- NaAlAsI (space group Fmmm, no. 69), +1% biaxial strain in the (010) plane, indexed on the ordered cell: PBE a-axis length 6.981 Å, unit-cell parameter b 11.08 Å, c-axis lattice parameter 11.83 Å